DFT results

1. CrOsAs4 (space group P2/m): r²SCAN hole mass in the heaviest direction 2.78 mₑ, holes' distance to the next band at their edge 0.73 eV, electrons' least distance to the next band, among the states near their edge 0.02 eV, holes' least distance to the next band, among the states near their edge 0.51 eV